CaCoMnGe2 in I-4m2 by PBEsol → transverse wave speed cT in a polycrystalline solid 3.017 km s⁻¹, Debye characteristic temperature from elastic data 394.9 K
WSiGe in P3_212 by PET-OMAD-S (machine-learned potential) → transverse wave speed cT in a polycrystalline solid 3.316 km s⁻¹, Debye characteristic temperature from elastic data 453.4 K
Hf5TeSe7 in Cm by MACE-MPA-0 (machine-learned potential) → transverse wave speed cT in a polycrystalline solid 1.991 km s⁻¹, Debye characteristic temperature from elastic data 227.2 K
SrMgHfZrSb4 in P-1 by PET-OMat-S (machine-learned potential) → transverse wave speed cT in a polycrystalline solid 1.840 km s⁻¹, Debye characteristic temperature from elastic data 201.5 K
W2CoNi in C2/m by PBEsol → transverse wave speed cT in a polycrystalline solid 2.164 km s⁻¹, Debye characteristic temperature from elastic data 307.7 K
ordered Ba3Hf1.5Zr0.5O7 in Amm2 by MACE-MPA-0 (machine-learned potential) → transverse wave speed cT in a polycrystalline solid 3.073 km s⁻¹, Debye characteristic temperature from elastic data 401.4 K
Zr4Cu3AuAlGa3 in R3m by MACE-MPA-0 (machine-learned potential) → transverse wave speed cT in a polycrystalline solid 2.416 km s⁻¹, Debye characteristic temperature from elastic data 301.9 K
CsRbMgFeH6 in P3m1 by PBEsol → transverse wave speed cT in a polycrystalline solid 1.984 km s⁻¹, Debye characteristic temperature from elastic data 263.9 K
MgZn2HgSe2Te2 in Pm by MACE-MPA-0 (machine-learned potential) → transverse wave speed cT in a polycrystalline solid 1.780 km s⁻¹, Debye characteristic temperature from elastic data 192.1 K
Pt2Co3Ni2Al7 in P2/m by SevenNet-l3i5 (machine-learned potential) → transverse wave speed cT in a polycrystalline solid 2.208 km s⁻¹, Debye characteristic temperature from elastic data 319.1 K
Co3Al in I4/mmm by PBEsol → transverse wave speed cT in a polycrystalline solid 3.106 km s⁻¹, Debye characteristic temperature from elastic data 467.0 K
LiBaBiI5Cl in P1 by SevenNet-l3i5 (machine-learned potential) → transverse wave speed cT in a polycrystalline solid 1.080 km s⁻¹, Debye characteristic temperature from elastic data 102.7 K